First-principles data

Crystal, Symmetry, System, Functional, Remark, Result, experiment
monoclinic Sc2BiFeO6, "Cm, no. 8", -, B3LYP, -, calculated band gap 3.25 eV, -
trigonal Pb3CGe2, "P3m1, no. 156", -, PET-OMat-S (machine-learned potential), -, lowest zone-centre optic mode frequency (negative when imaginary) 23.66 cm⁻¹, -
rhombohedral AlGa3O6, "R3, no. 146", (0001) in-plane biaxial strain of +2%, DFT-PBE, -, harmonic average of the effective mass of holes over crystal directions 1.716 mₑ; strain energy 10.78 meV/atom; ⟨σ_∥⟩ (tension positive) 8.652 GPa, -
cubic HS, "F-43m, no. 216", -, r2SCAN+rVV10, -, ΔH_f 0.84 eV atom⁻¹, -
Mn3WP2As2, Pm, -, DFT (r2SCAN), doubtful: it includes the strain energy of another functional's geometry, ΔH_f -0.33 eV atom⁻¹, -
orthorhombic Pt3Zn3AlIn, "Amm2, no. 38", -, MACE-MPA-0 (machine-learned potential), -, bulk elastic modulus 126 GPa, -
orthorhombic In2GaNAs2, "Imm2, no. 44", -, DFT (LDA), -, ΔH_f -0.16 eV atom⁻¹, -
tetragonal AlVO4, "P-421m, no. 113", pressure: 4 GPa, PBE0, -, calculated E_g^dir 2.954 eV, -
InSc3N4, Pmm2, +2% biaxial strain in the (001) plane, DFT (r2SCAN), -, maximum first-shell bond length around scandium 2.322 Å; out-of-plane strain normal to (001) -2.322 %, -
monoclinic Al4NPAs2, "Cm, no. 8", -, MACE-MPA-0 (machine-learned potential), -, ΔH_f -0.56 eV atom⁻¹, -
cubic K2SeBr6, "Fm-3m, no. 225", uniaxial strain ∥ [110]: -1%, DFT (LDA), doubtful, harmonic average of the effective mass of holes over crystal directions 0.812 mₑ, -
trigonal Zn2SSe, "P3m1, no. 156", "+2% equibiaxial strain in (0001), other strain components zero", DFT (LDA), -, lowest zone-centre optic mode frequency (negative when imaginary) 60.21 cm⁻¹, -
hexagonal GaP, -, "uniaxial ε_[1-100] = +1.5%, ε_⊥ = 0", GFN1-xTB (tight binding), -, strain energy 1.923 meV/atom; uniaxial normal stress (compression negative) 1.816 GPa, -
trigonal CdHgTe2, "P3m1, no. 156", pressure: 4 GPa, DFT (LDA), doubtful: the gap is so narrow that the bands may be crossed or inverted, calculated E_g^dir 0.026 eV, -
Ag, -, -, GFN1-xTB (tight binding), -, v_L (polycrystal) 3.905 km s⁻¹; polycrystalline shear wave velocity 1.575 km s⁻¹; Debye temperature (elastic) 199.4 K, "longitudinal speed of sound = 3650 m/s (298 K), transverse speed of sound = 1590 m/s (from measured elastic properties), Debye temperature = 225 K (bulk)"
NaCl-type LiH, -, uniaxial strain ∥ [111]: +2%, HSE06@PBE, -, calculated E_g^dir 3.994 eV, -